First-principles data

When B on Ga's site next to interstitial F in wurtzite GaN in P63mc (charge 0, spin 1/2, about Cs symmetry, nucleus: Ga with 4 N at 1.92 to 1.95 Å, 1.92 Å from the atom with the most spin) is calculated with r2SCAN on HSE06 geometries (remark: the isotropic part lacks core polarization; in a test radical the isotropic part was over 25% off the all-electron value), the ⁶⁹Ga isotropic hyperfine coupling is -43.8 MHz and the b(⁶⁹Ga) (axial hf term, A∥ = a + 2b) is 2.68 MHz.